rev-vdW-DF2 predicts that the reaction Ni(CH2CHCH2)(Cp)* → Ni(Cp)* + CH2CHCH2* on Si-terminated NiSi2(111) precovered with 15.6 Ni per nm² (1.15 nm² cell) (remark: DFT didn't follow the whole path) has a nickel-carbon distance in the activated complex (bond being broken) of 2.10 angstrom, a magnitude of the imaginary vibrational wavenumber at the saddle point, slab kept rigid of 74 cm-1, a net atomic Bader charges summed over the adsorbate in the transition state of -0.34 e and a ΔE_ZPE‡ for the forward reaction of 0.02 eV.